Calculated properties

| Compound | Space group | Functional | Static dielectric constant |
|---|---|---|---|
| Cs2ZrCl6 | Fm-3m | DFT-r2SCAN | 6.0 |